First-principles data

According to PET-OMat-S (machine-learned potential), MgIrNiGa intermetallic [F-43m] (remark: without LO-TO splitting) has an ω_max(Γ) of 327 1/cm.

According to LDA, Ta2SnS2Se4 [P3m1] (remark: doubtful: it includes the strain energy of another functional's geometry) has a formation energy of -0.63 eV per atom.

At the HSE06 level, Cu2HgSiS4 [I-42m] (under 8 GPa pressure) shows a calculated band gap E_g of 1.90 eV.

According to r²SCAN, Ti6PdIn [Pm-3] (at 1.5 GPa) has a density of states within about 0.2 eV of the Fermi energy of 1.141 states/eV per atom.